Simulation summary

| Compound | Space group | Case | Functional | Remark | Isotropic ⁶⁹Ga hyperfine coupling a [MHz] | Axial ⁶⁹Ga hyperfine coupling b (A∥ = a + 2b) [MHz] |
|---|---|---|---|---|---|---|
| wurtzite gallium nitride | No. 186 | pair made of an Al-for-Ga substitution and a Ca-for-Ga substitution, charge 0, spin 1/2, about C1 symmetry, nucleus: Ga with 4 N at 1.92 to 1.98 Å, 1.98 Å from the atom with the most spin | PBEsol on HSE06 geometries | the isotropic part lacks core polarization | -53.1 | -1.96 |